Calculated properties

Ni3RuGeSi3 (R3); PBEsol; formation energy: -0.53 eV/atom
GaCuMg4 (I422); PBEsol; formation energy: -0.12 eV/atom